Calculated properties

RPBE//rev-vdW-DF2 gives an adlayer of CH2CHCH2 on Si-terminated NiSi2(111) (1.15 nm² cell) (remark: not checked against measurements; the surface itself rearranges; a forced packing, past saturation) a mean formation energy per adsorbate (8.7 per nm², against CH4(g) and H2(g)) of 4.52 eV and a mean formation energy per adsorbate (9.5 per nm², against CH4(g) and H2(g)) of 5.03 eV. optB88-vdW//rev-vdW-DF2 gives NH2 adlayer on Si-terminated MnP-type RhSi(011) (b < a < c) (surface cell area 1.58 nm²) (remark: not checked against measurements; the surface itself rearranges; may be far too high, as forms that rebuild the surface were set aside) a mean formation energy per adsorbate (13.9 per nm², against NH3(g) and H2(g)) of -0.15 eV. RPBE//rev-vdW-DF2 gives an adlayer of atomic C on Ru(10-15) (1.35 nm² cell) (remark: the surface itself rearranges; lies above a mixture of thinner and denser layers in rev-vdW-DF2) a mean formation energy per adsorbate (11.8 per nm², against CH4(g) and H2(g)) of 1.87 eV. RPBE//rev-vdW-DF2 predicts that an adlayer of iPr-amd on Ni/Si-terminated NiSi(111) (1.54 nm² cell, iPr-amd: N,N'-diisopropylacetamidinate) (remark: not checked against measurements) has a mean formation energy per adsorbate (0.6 per nm², against CH4(g), NH3(g) and H2(g)) of 8.19 eV, a mean formation energy per adsorbate (1.3 per nm², against CH4(g), NH3(g) and H2(g)) of 8.13 eV, a mean formation energy per adsorbate (1.9 per nm², against CH4(g), NH3(g) and H2(g)) of 9.00 eV and a mean formation energy per adsorbate (2.6 per nm², against CH4(g), NH3(g) and H2(g)) of 9.55 eV. RPBE//rev-vdW-DF2 gives NH2 adlayer on the Co/Si-terminated CoSi2(110) surface (surface cell area 1.21 nm²) (remark: not checked against measurements; the surface itself rearranges; at best metastable in rev-vdW-DF2) a mean formation energy per adsorbate (14.0 per nm², against NH3(g) and H2(g)) of 0.39 eV. RPBE//rev-vdW-DF2 gives CH/Ir(211) (surface cell area 1.09 nm²) a mean formation energy per adsorbate (0.9 per nm², against CH4(g) and H2(g)) of 0.81 eV, a mean formation energy per adsorbate (3.7 per nm², against CH4(g) and H2(g)) of 0.92 eV, a mean formation energy per adsorbate (5.5 per nm², against CH4(g) and H2(g)) of 0.94 eV, a mean formation energy per adsorbate (7.3 per nm², against CH4(g) and H2(g)) of 1.05 eV, a mean formation energy per adsorbate (9.1 per nm², against CH4(g) and H2(g)) of 1.17 eV and a mean formation energy per adsorbate (11.0 per nm², against CH4(g) and H2(g)) of 1.29 eV. optB88-vdW//rev-vdW-DF2 predicts that an adsorbate layer of CHC on RuAl(100) with Al termination (surface cell area 1.07 nm²) (remark: not checked against measurements; at best metastable in rev-vdW-DF2) has a mean formation energy per adsorbate (11.2 per nm², against CH4(g) and H2(g)) of 3.82 eV. rev-vdW-DF2 gives N(CH3)2 adlayer/C49-TiSi2(021) (Si-terminated, a < c < b) (surface cell area 1.36 nm²) (remark: not checked against measurements) a mean formation energy per adsorbate (5.2 per nm², against CH4(g), NH3(g) and H2(g)) of 1.33 eV and a mean formation energy per adsorbate (5.9 per nm², against CH4(g), NH3(g) and H2(g)) of 1.56 eV. RPBE//rev-vdW-DF2 gives an adlayer of CH3C on Si-terminated tetragonal MoSi2(112) (1.24 nm² cell) (remark: not checked against measurements; the surface itself rearranges; lies above a mixture of thinner and denser layers in rev-vdW-DF2) a mean formation energy per adsorbate (8.1 per nm², against CH4(g) and H2(g)) of 2.79 eV. rev-vdW-DF2 gives an adlayer of C2H5 on Al/Ir-terminated IrAl(110) (1.02 nm² cell) (remark: not checked against measurements) a mean formation energy per adsorbate (6.8 per nm², against CH4(g) and H2(g)) of 1.25 eV, a mean formation energy per adsorbate (7.8 per nm², against CH4(g) and H2(g)) of 1.42 eV and a mean formation energy per adsorbate (8.8 per nm², against CH4(g) and H2(g)) of 1.73 eV. optB88-vdW//rev-vdW-DF2 gives NH adlayer on the Al/Co-terminated CoAl(110) surface (surface cell area 0.91 nm²) (remark: not checked against measurements; the program warned about an electronic state) a mean formation energy per adsorbate (11.0 per nm², against NH3(g) and H2(g)) of -0.34 eV. r2SCAN+rVV10//rev-vdW-DF2 predicts that an adsorbate layer of N(CH3)2 on Al3Ti(110) with Al termination (surface cell area 1.4 nm²) (remark: not checked against measurements) has a mean formation energy per adsorbate (0.7 per nm², against CH4(g), NH3(g) and H2(g)) of 0.95 eV, a mean formation energy per adsorbate (1.4 per nm², against CH4(g), NH3(g) and H2(g)) of 0.95 eV, a mean formation energy per adsorbate (2.1 per nm², against CH4(g), NH3(g) and H2(g)) of 0.98 eV, a mean formation energy per adsorbate (2.9 per nm², against CH4(g), NH3(g) and H2(g)) of 1.04 eV, a mean formation energy per adsorbate (3.6 per nm², against CH4(g), NH3(g) and H2(g)) of 1.10 eV and a mean formation energy per adsorbate (4.3 per nm², against CH4(g), NH3(g) and H2(g)) of 1.16 eV. rev-vdW-DF2 predicts that layer of O adatoms on the (111) surface of Cu (surface cell area 0.9 nm²) (remark: the surface itself rearranges) has a mean formation energy per adsorbate (5.5 per nm², against O2(g)) of -1.68 eV and a mean formation energy per adsorbate (6.7 per nm², against O2(g)) of -1.62 eV. r2SCAN+rVV10//rev-vdW-DF2 gives a Me-amd adlayer on Ni(111) (0.85 nm² cell, Me-amd: N,N'-dimethylacetamidinate) (remark: not checked against measurements; at best metastable in rev-vdW-DF2; a forced packing, past saturation) a mean formation energy per adsorbate (4.7 per nm², against CH4(g), NH3(g) and H2(g)) of 4.61 eV. r2SCAN+rVV10//rev-vdW-DF2 gives layer of Br adatoms on the (111) surface of Mo (surface cell area 1.2 nm²) (remark: the surface itself rearranges; at best metastable in rev-vdW-DF2) a mean formation energy per adsorbate (11.6 per nm², against Br2(g)) of -2.07 eV. r2SCAN+rVV10//rev-vdW-DF2 gives an adlayer of CH3CH(CH3)O on Si/Ti-terminated Ti5Si3(0001) (1.44 nm² cell) (remark: not checked against measurements; the surface itself rearranges; a forced packing, past saturation; run without spin, with rev-vdW-DF2's change with spin added; the program warned about an electronic state) a mean formation energy per adsorbate (6.3 per nm², against CH4(g), H2O(g) and H2(g)) of 1.00 eV.